First-principles data

Ag12Al3Sn intermetallic [P4/mmm, #123] was studied in r2SCAN, where its plasma frequency equals 7.23 eV, its rms Fermi velocity equals 11.0 ×10⁵ m/s, its resistivity times mean free path equals 10.8 ×10⁻¹⁶ Ω m², its lowest plasma frequency equals 7.03 eV, its highest plasma frequency equals 7.33 eV and its resistivity times mean free path along best axis equals 10.4 ×10⁻¹⁶ Ω m².
Zr6MoIn intermetallic [R-3, #148] was studied in r2SCAN, where its unscreened plasma energy of free electrons equals 2.60 eV, its least unscreened plasma energy over polarisations equals 2.41 eV, its lowest plasmon equals 16.07 eV, its plasmonic quality −ε1/ε2 at 633 nm equals 0.13, its sunlight absorbed by an opaque piece equals 38 % and its daylight through a 10 nm film equals 19 %.
Within r2SCAN+U, FeCuAtO6 [P42nm, #102] is found to have a plasma frequency of 1.51 eV, a rms Fermi velocity of 2.35 ×10⁵ m/s, a resistivity times mean free path of 52.8 ×10⁻¹⁶ Ω m², a lowest plasma frequency of 0.82 eV, a highest plasma frequency of 1.76 eV and a resistivity times mean free path along best axis of 39.7 ×10⁻¹⁶ Ω m².
Within r2SCAN+U+rVV10, MoBr2Cl3 [P-1, #2] is found to have a formation energy of -0.73 eV per atom.
Within HSE06, AlNSeBr3 [P21/c] is found to have a calculated band gap of 2.65 eV.
Within HSE06, the cesium scandium fluoride Cs2ScF5 [P4/mmm, #123] is found to have a calculated band gap of 8.30 eV.
HfZrPd4In2 intermetallic [P-6m2, #187] was studied in r2SCAN, where its absorption of a small sphere in water (400 to 700 nm) equals 11 μm²/μm³ and its absorption of a small sphere in water (700 to 1350 nm) equals 11 μm²/μm³.
Hf2AlC [R-3m] was studied in r2SCAN, where its reflectance (450 nm) equals 47 %, its reflectance (550 nm) equals 49 %, its reflectance (633 nm) equals 49 % and its reflectance (650 nm) equals 49 %.
Within r2SCAN+rVV10, the barium strontium calcium telluride Ba2Sr3CaTe6 [C2/m, #12] is found to have an energy above hull of 24 meV/atom, a cohesive energy of 4.32 eV/atom, a density of 4.85 g/cm³ and a formation energy with spin-orbit coupling of -2.014 eV/atom.
Cs2VBr4Cl2 [Fmmm] was studied in r2SCAN+U+rVV10, where its formation energy equals -1.57 eV per atom.
the palladium platinum germanide PdPt3Ge2 [Pmc21, #26] was studied in HSE06, where its calculated band gap equals 0.00 eV.
Within r2SCAN+rVV10, the tantalum telluride Ta2Te [P4/nmm, #129] is found to have a permittivity at 633 nm (ε1) of 7.3 and a permittivity at 633 nm (ε2) of 24.
TlGdSe2 [R-3m] was studied in r2SCAN+rVV10, where its mean Bader charge (Tl) equals 0.57 e, its mean Bader charge (Gd) equals 1.85 e and its mean Bader charge (Se) equals -1.21 e.
TlRbSiTe2S [C2/m, #12] was studied in r2SCAN+rVV10, where its electrons per atom (filled shells, Rb 4p) equals 6.0, its band centre from the valence band top (filled shells, Rb 4p) equals -10.97 eV, its electrons per atom (filled shells, Tl 6s) equals 1.9, its band centre from the valence band top (filled shells, Tl 6s) equals -4.50 eV, its electrons per atom (filled shells, Tl 6p) equals 1.1 and its electrons per atom (filled shells, Si 3p) equals 2.3.
SnCs4GeS6 [Cm, #8] was studied in r2SCAN+rVV10, where its band centre from the valence band top (filled shells, Ge 4s) equals -9.39 eV, its electrons per atom (filled shells, Ge 4p) equals 2.2, its electrons per atom (filled shells, S 3p) equals 4.9 and its band centre from the valence band top (filled shells, S 3p) equals -1.27 eV.
the scandium nickel silicide Sc4NiSi8 [Pmm2, #25] was studied in r2SCAN, where its bulk modulus equals 99 GPa.